Calculated properties

1. melt-quenched amorphous InGaZnO4 (quench rate 3 K/ps), O atom (neighbours In at 2.16 Å (which has 6 O), In at 2.18 Å (6 O), In at 2.19 Å (6 O); 3.76 Å from the defect) at an O vacancy (charge 0; the missing O was bonded to 2 Ga and 1 Zn; nearest metals Zn at 1.4 Å, Ga at 1.6 Å, Ga at 2.6 Å, Ga at 3.2 Å and Zn at 3.5 Å): r²SCAN (remark: such values missed their lab check; a learned potential made the glass; the sign means little, as η is near 1) ¹⁷O quadrupolar coupling constant C_Q 3.50 MHz, EFG asymmetry parameter η 0.92